Computed values

Within r2SCAN, a neutral missing Ag atom (v(Ag)) in Au2Ag in No. 63 (36-site supercell) is found to have an average outward movement of the atoms coordinating the defect site of -0.050 Å and a maximum atomic displacement in the host lattice of 0.088 Å.

Within r2SCAN, a neutral S-on-Na antisite in Na2NbVS4 in P-6m2 (32-atom cell) (remark: doubtful) is found to have an average outward movement of the atoms coordinating the defect site of 0.105 Å and a maximum atomic displacement in the host lattice of 0.413 Å.

Within r2SCAN, neutral antisite Ir on the Al sublattice (Ir(Al)) in TaIrAl in No. 189 (27-site supercell) is found to have an average outward movement of the atoms coordinating the defect site of -0.011 Å and a maximum atomic displacement in the host lattice of 0.154 Å.

Within r2SCAN, a neutral missing C atom (v(C)) in Sc4SnC2Se in No. 187 (32-site supercell) is found to have an average outward movement of the atoms coordinating the defect site of 0.106 Å and a maximum atomic displacement in the host lattice of 0.116 Å.

Within r2SCAN, neutral antisite In on the Ga sublattice (In(Ga)) (site 1 of 6) in InGa6Sb7 in No. 1 (28-site supercell) is found to have an average outward movement of the atoms coordinating the defect site of 0.133 Å and a maximum atomic displacement in the host lattice of 0.143 Å.

Within PBEsol, a neutral missing Ni atom (v(Ni)) in WPt6Ni in No. 123 (32-site supercell) is found to have an average outward movement of the atoms coordinating the defect site of -0.008 Å and a maximum atomic displacement in the host lattice of 0.038 Å.

A neutral missing Cd atom (v(Cd)) in ordered Mg0.125Cd0.75Zn0.125Se in No. 119 (32-site supercell) was studied in r2SCAN, where its average outward movement of the atoms coordinating the defect site equals -0.101 Å and its maximum atomic displacement in the host lattice equals 0.175 Å.

Within r2SCAN, a neutral Mg vacancy in MgAu4CuAl2 in R-3m (32-atom cell) is found to have an average outward movement of the atoms coordinating the defect site of -0.129 Å and a maximum atomic displacement in the host lattice of 0.151 Å.

Within r²SCAN+rVV10, neutral antisite Se on the S sublattice (Se(S)) (site 3 of 3) in ordered W0.75Mo0.25S1.5Se0.5 in No. 187 (36-site supercell) is found to have an average outward movement of the atoms coordinating the defect site of 0.041 Å and a maximum atomic displacement in the host lattice of 0.048 Å.

A neutral missing Pd atom (v(Pd)) (next to 8 Au and 4 Pd) in Pd3Au4Cu in No. 12 (32-site supercell) was studied in r2SCAN, where its average outward movement of the atoms coordinating the defect site equals -0.035 Å and its maximum atomic displacement in the host lattice equals 0.056 Å.

Within r2SCAN, a neutral N vacancy (site 3 of 5) in Zr5V2C2N5 in P1 (28-atom cell) is found to have an average outward movement of the atoms coordinating the defect site of 0.045 Å.

A neutral missing Te atom (v(Te)) (site 2 of 2) in NbMo3Se6Te2 in No. 156 (36-site supercell) was studied in r²SCAN+rVV10, where its average outward movement of the atoms coordinating the defect site equals -0.003 Å and its maximum atomic displacement in the host lattice equals 0.069 Å.